Computed values

C<sub>3</sub>GeSi<sub>4</sub> [#38], neutral Si vacancy (next to 2 C), 32-atom host supercell by DFT (r2SCAN) -> largest shift of a host atom 0.499 Å
CaRh2GeP [I4mm], neutral P-on-Ge antisite, 25-atom cell by DFT (r2SCAN) -> mean outward shift of the defect site's first shell of neighbours -0.071 Å, largest shift of a host atom 0.075 Å
Pt2S3Se [C2/m] by rev-vdW-DF2 -> calculated band gap 0.67 eV
S<sub>2</sub>Sc<sub>5</sub> [#15], (001) surface, 12.4-Å-thick slab by r2SCAN+D3(BJ)-ATM -> calculated band gap 0.00 eV
Sc<sub>3</sub>Se [#63], (001) surface, 16.9-Å-thick slab by hybrid DFT (HSE06) (remark: doubtful: it includes the strain energy of another functional's geometry) -> surface energy 1.48 J/m2
ordered Sn<sub>0.4</sub>Ge<sub>0.6</sub> [#80], neutral Sn antisite on the Ge site (next to 3 Ge and 1 Sn), 30-atom cell, Sn-rich growth conditions by hybrid DFT (HSE06) (remark: doubtful: it includes the strain energy of another functional's geometry) -> formation energy 0.13 eV
BiGaO<sub>3</sub> [#14], substitutional Mg on the Ga site, 1 in every 8 substituted by DFT (r2SCAN) -> net spin moment of the cell 1 μB, largest spin moment on one atom 0.203 μB
BCo<sub>2</sub> [#140] by MS-PBEl -> calculated band gap 0.00 eV; vs lab value: band gap 0 eV (a metal, no gap)
TiNiAg [I4mm], (110) surface, 6.7 Å film by DFT-LDA (remark: doubtful: it includes the strain energy of another functional's geometry) -> surface energy 2.09 J/m2
B1 Cu2 Pd6 [No. 225], palladium-site nickel, sublattice concentration 1/24 by DFT (PBEsol) -> substitution energy 0.41 eV
Hf2NbAg [P4/mmm], neutral Hf vacancy, 32-atom cell by r2SCAN+D3(BJ)-ATM+SOC -> density of states within about 0.4 eV of the Fermi level 0.968 states/eV per atom
FeNiTi<sub>4</sub> [#123], (110) surface, 8.4-Å-thick slab by EAM (force field) -> surface energy 1.59 J/m2